Computed values

According to r2SCAN+U, Fe₃TaSb₂O₁₂ (space group Cmmm) has a net magnetic moment of 0.00 μB per atom.
At the HSE06 level, Ca2AgO3 (space group P-1) shows a net magnetic moment of 0.00 μB per atom.